Computed values

Compound, Case, Theory, Remark, Net spin on all the Cr atoms [electrons], Net spin on all the Si atoms [electrons]
c-Si, "substitutional chromium, charge state 0, S = 1, approximately T_d symmetry", DD-PBE0 on HSE06 geometries, may be spin-contaminated, 3.00, -1.00